Calculated properties

r²SCAN run on Zr4PdGa [I422], (111) surface finished: surface energy = 1.80 J/m²
r²SCAN run on Na3Au2Sn [Fmm2] finished: shear modulus = 11 GPa, Young's modulus = 29 GPa